First-principles data

[mBEEF] SnCdMgSe2S [Cm, #8] (remark: doubtful: it includes the strain energy of another functional's geometry): alloy formation enthalpy from the P3m1 parent compounds MgCdSnS3 and MgCdSnSe3 = 5.156 meV per atom